DFT results

Formula & Symmetry & Method & Result \\
\hline
AcCu3Tc4O12 & Im-3 & DFT (r2SCAN) & mass density 7.60 g/cc; cohesive energy 5.38 eV atom⁻¹; electronic DOS g(E$_F$) 0.39 per eV per atom \\
Ba$_2$VO$_2$(PO$_4$) & No. 63 & r2SCAN+U & mass density 5.08 g/cc; E$_{compound}$ − E$_{competing}$ phases 175 meV per atom \\
Cu2GaAlTe4 & I-4 & r2SCAN+rVV10 & net spin moment 0.0 μ_B/atom \\
FeTiN2 & P63/mmc & DFT (r2SCAN) & shear modulus μ 109 GPa; E-modulus 285 GPa \\